Within rev-vdW-DF2, Ni* on Al-terminated Ni2Al3(10-11) (* = surface-bound atom) (remark: a site beneath the surface is lower) is found to have a shortest bond from adsorbate Ni to surface Al of 2.32 Å. Ni(CH2CHCH2)Cp adsorbed on Al-terminated NiAl(100) was studied in rev-vdW-DF2, where its shortest bond from adsorbate Ni to surface Al equals 2.32 Å, its shortest bond from adsorbate Ni to surface Ni equals 2.68 Å, its shortest bond from adsorbate C to surface Al equals 2.04 Å, its longest C-C bond length within the adsorbate equals 1.56 Å and its longest Ni-C bond length within the adsorbate equals 2.17 Å.